Computed values

We ran CHGNet 0.3.0 (machine-learned potential) on NbTi₃O₈ (space group C222, No. 21) (+4.5% shear strain between [100] and [010]) and found that its total energy per atom referenced to zero strain is 1.183 meV per atom and its shear stress τ is 0.704 GPa.